* clean (10-10) surface of AlN, etch step *AlCl2 + Cl2(g) → *AlCl2-Cl + Cl (on 1 Al and 1 N), where Cl is shared with Al (Cl2 splitting its Cl-Cl bond; once the site has reacted with 2 Cl2), 0.93 nm² cell: r2SCAN+rVV10 (remark: other bonds change too; the product is barely a minimum; the product isn't quite the equation's) zero-point correction to the reaction energy (from the separated reactants to the product) 0.02 eV
* bare GaAs(110) slab, etch step *AsH + HBr(g) → Br (on 1 Ga) + *AsH-H (HBr splitting its H-Br bond; once the site has reacted with 1 HBr), 1.35 nm² cell: r2SCAN+rVV10 zero-point correction to the reaction energy (from the separated reactants to the product) 0.05 eV
* unpassivated Ta(110) surface, reaction Cl* + SiH3* → SiH3Cl (ligand's removal by a reducing agent's fragment; following SiH3Cl → SiH3* + Cl*; the grafted Si is bonded to four Ta of the surface), 1.23 nm² cell: r2SCAN+rVV10 zero-point correction to the reaction energy (to the separated products) 0.08 eV
* (110) surface of MgF2, ligand transfer F* + In(CH3)3 → CH3* + InF(CH3)2, which hands CH3 to a top Mg atom (originally bonded to 5 F), 1.58 nm² cell: r2SCAN+rVV10 (remark: the ligand ends on another atom) zero-point correction to the reaction energy (from the separated reactants to the separated products) -0.03 eV
* Si(110), with one H on each top Si atom, etch step Cl(g) → Cl (on the site's own Si), with the surface's Si-Si parted (the first reaction of Cl• near the Si-Si chain bond of (*Si)(*SiH)2SiCl), 1.25 nm² cell: r2SCAN+rVV10 (remark: without the halogen atom's spin-orbit coupling) zero-point correction to the reaction energy (from the separated reactants to the product) 0.03 eV
* clean α-Al2O3(0001) surface, reaction BCl3 → BCl2* + Cl* (dissociative adsorption), 1.37 nm² cell: r2SCAN+rVV10 (remark: the product has a lower form) zero-point correction to the reaction energy (from the separated reactants to the product) 0.02 eV
* (100) surface of LiF, ligand transfer F* + SnCl2 → Cl* + SnFCl, which hands Cl to a top Li atom (originally bonded to 5 F), 1.18 nm² cell: r2SCAN+rVV10 (remark: the product has a lower form) zero-point correction to the reaction energy (from the separated reactants to the separated products) 0.02 eV
* LaF3(0001), ligand transfer F* + TiBr4 → Br* + TiFBr3, which hands Br to a top La atom (originally bonded to 9 F), 1.33 nm² cell: r2SCAN+rVV10 (remark: other bonds change too) zero-point correction to the reaction energy (from the separated reactants to the separated products) 0.01 eV
* clean In-adatom InN(0001)-(2×2) surface, reaction NH3(g) → NH2* + H* (dissociative adsorption; NH2 goes to the In rest atom and H to the In adatom) at an adatom and the nearest rest atom (bare In and bare In), 1.30 nm² cell: r2SCAN+rVV10 (remark: its electronic state is in doubt; the path was followed in a higher electronic state) zero-point correction to the reaction energy (from the separated reactants to the product) -0.05 eV
* (2×1)-reconstructed Si0.5Ge0.5(100) surface with each dimer atom terminated by one hydrogen atom, etch step H(g) → H (on the site's neighbour Si), with none of the surface's bonds parted (the first reaction of H• near the Ge-Si back bond of (*Ge)(*Si)GeH2; once the site has reacted with 1 H2), near the site: one Si that starts bonded to Si at 2.35, Si at 2.37, Si at 2.38 and Ge at 2.39 Å, 1.22 nm² cell: r2SCAN+rVV10 (remark: one random arrangement of the alloy) zero-point correction to the reaction energy (from the separated reactants to the product) 0.14 eV
* InGaZnO4 in non-crystalline form, reaction Zn-O + HCl → Zn-Cl + H-O of one molecule with one Zn-O bond, at one 1.95 Å bond picked as typical, with the attacked Zn bonded to 4 O, and the leaving O to 2 Zn and 2 In at angles of 93°, 93° and 127° to the bond: r2SCAN+rVV10 (remark: a learned potential made the glass; other bonds change too; the molecule falls apart with no barrier; the attacked bond doesn't fully break) zero-point correction to the reaction energy (from the free gas and the empty glass) 0.17 eV
* RuAl(110) with 4.0 F per nm² on its terrace, etch step *RuF4 + *F → RuF5(g) (the Ru is an adatom, and takes F from the terrace), 1.00 nm² cell: r2SCAN+rVV10 (remark: r2SCAN+rVV10's magnetism here may be an artefact; the open-shell product is less sure) zero-point correction to the reaction energy (to the separated products) -0.01 eV